{"compound": "a-WO3 (4.1 OH/nm², model of W native oxide) vs. a-SiO2 (4.1 OH/nm²)", "system": "initial uptake of HfI4 with no inhibitor, partial pressure of the precursor: 10 Pa", "method": "transition-state theory on HSE06-D3(BJ)//r²SCAN+rVV10 (no better than guessing on published processes)", "remark": "r2SCAN+rVV10 missed its lab check on sticking probabilities; first steps on ideal surfaces, not a film's selectivity; one patch of a glass that a learned potential made; the reference surface relaxed to a lower form; the slab has a lower form; this approach missed its lab check on selectivity", "log10 of the uptake rate ratio, surface-oxidized W versus SiO2, 150 °C": 0.0, "log10 of the uptake rate ratio, surface-oxidized W versus SiO2, 250 °C": 0.0, "log10 of the uptake rate ratio, surface-oxidized W versus SiO2, 350 °C": 0.0}